Calculated properties

Calculations on a single Hf_Ir defect on a site 0.7 Å under the stepped (211) surface of Ir with rev-vdW-DF2 yield a signed vertical distance of Hf above the clean slab's top atoms of -0.47 Å, a displacement Δr of Hf from its nominal lattice site of 0.25 Å, a shortest d(Hf–Ir) of 2.67 Å, a net charge on hafnium (Bader partitioning) of 1.65 e and a largest host-lattice atomic displacement u_max of 0.07 Å.
With PBE0-D3(BJ)//ωB97X-D3(BJ), we obtain for Cl⁺ fragment ion production via e⁻ + Hf(GeH3)Cl3 → Hf(GeH3)Cl2 + Cl⁺ + 2e⁻ in the gas phase (remark: not checked against measurements) a thermodynamic threshold energy at 0 K of 18.35 eV.
With r2SCAN+rVV10, we obtain for a free-standing (-111) film of 3 cation layers cut from monoclinic (P21/c) ZrO2 (with 4 × (O replaced by 2 F) on each face per 44 Å² cell) (remark: not checked against measurements; the k-mesh can miss a band edge) an average ionization potential of the two surfaces of 9.91 eV, a mean electron affinity of the two faces of 5.17 eV and a calculated energy gap (counting any surface states) of 4.75 eV.
With DFT-r2SCAN, we obtain for an O atom (bonded to 1 In and 3 Ga at 1.89 to 2.18 Å) in amorphous In-Ga oxide (In:Ga = 1:1) (defect-free, quenched sample 3) (remark: such values missed their lab check; a learned potential made the glass; the sign means little, as η is near 1) an electric quadrupole coupling constant C_Q of the O-17 nucleus of -2.74 MHz and an electric field gradient asymmetry parameter of 0.97.
Calculations on the aqueous cleavage of the Si-O bond of Si(OH)2-O in the ring Si(OH)2O(SiH2O)2 (a cluster model of strained SiO2) by water (in neat water with 3 additional explicit waters, associative route) with PBE0-D3(BJ)/SMD//B3LYP-D4 (remark: this method missed its lab check; in ωB97M-V/SMD it lies below a neighboring minimum, so is no barrier from that side) yield a Gibbs free energy change from the isolated reactants to the second transition state (involving 2 H transfers) at 25 °C of 71.4 kJ mol⁻¹ and a G_rel of the 3rd TS (Si–O bond scission with H transfer, T = 25 °C, zero at isolated reactants) of 75.5 kJ mol⁻¹.
Calculations on the O_N–Ge_Si pair in beta-Si3N4 (net charge -1, on the nitrogen lattice site with 3 N–Si bonds of 1.73 Å) with DFT-r2SCAN (remark: such values missed their lab check) yield a N 1s binding energy shift relative to defect-free bulk in the initial-state approximation (single atom 4.3 Å from the defect centre) of -0.48 eV.
Calculations on gaseous Ni(CO)3(PMe3) (name: tricarbonyl(trimethylphosphine)nickel) with ωB97M-V without VV10//ωB97X-D3(BJ) yield a μ of 4.11 D.
Calculations on an isolated pair of neutral Re and Au atoms (lowest electronic state found, head-on collision, by centre-of-mass energy) with scalar-relativistic PBE0 (remark: not checked against measurements; lacks spin-orbit coupling, which matters here) yield a r_min at 1 eV of 2.031 Å, a r_min at 3 eV of 1.933 Å, a r_min at 10 eV of 1.747 Å, a r_min at 30 eV of 1.516 Å, a r_min at 100 eV of 1.247 Å and a r_min at 300 eV of 1.012 Å.